First-principles data

With r²SCAN, we obtain for CeReC$_2$ (space group Pnma) a rigidity modulus of 101 GPa and a Young's modulus of 261 GPa.

With r2SCAN+rVV10, we obtain for RbCoO$_2$ (space group I$\bar{4}$2d) a rigidity modulus of 31 GPa and a Young's modulus of 79 GPa.

Calculations on LiCrB$_4$ (space group P6/mmm) with r²SCAN yield a rigidity modulus of 123 GPa and a Young's modulus of 287 GPa.

With r²SCAN, we obtain for YRu$_2$P$_2$ (space group I4/mmm) a rigidity modulus of 107.4 GPa and a Young's modulus of 266 GPa.

With r2SCAN+rVV10, we obtain for TaO$_2$Cl (space group Cmcm) a rigidity modulus of 43 GPa and a Young's modulus of 106 GPa.

With r2SCAN+rVV10, we obtain for HgHfF$_6$ (space group R$\bar{3}$) a rigidity modulus of 11 GPa and a Young's modulus of 28 GPa.

With r²SCAN, we obtain for LiBF$_4$ (space group I$\bar{4}$) a rigidity modulus of 3 GPa and a Young's modulus of 7 GPa.

Calculations on tetragonal YOCl (space group P4/nmm) with r²SCAN yield a rigidity modulus of 37 GPa and a Young's modulus of 96 GPa.

With PBE, we obtain for HoPt$_2$Ge (space group P6$_3$/mmc) a rigidity modulus of 50.2 GPa and a Young's modulus of 134 GPa.

With r²SCAN, we obtain for ScFe$_2$Si$_2$ (space group Pbcm) a rigidity modulus of 114.1 GPa and a Young's modulus of 272 GPa.

Calculations on Ge$_2$SiO$_6$ (space group C2) with r2SCAN+rVV10 yield a rigidity modulus of 32 GPa and a Young's modulus of 79 GPa.

With PBE, we obtain for MoIr$_2$Zn (space group P$\bar{6}$m2) (spin-paired calculation) a rigidity modulus of 126 GPa and a Young's modulus of 322 GPa.

Calculations on EuZr$_4$S$_5$ (space group P6$_3$/mmc) with r²SCAN yield a rigidity modulus of 76 GPa and a Young's modulus of 189 GPa.

With r²SCAN, we obtain for MgNiIn$_2$ (space group Cmcm) a rigidity modulus of 29 GPa and a Young's modulus of 78 GPa.

Calculations on NiGa (space group P2$_1$3) with PBE yield a rigidity modulus of 61.3 GPa and a Young's modulus of 161 GPa.

With r²SCAN, we obtain for Th$_5$C$_3$H$_4$ (space group Immm) a rigidity modulus of 66 GPa and a Young's modulus of 166 GPa.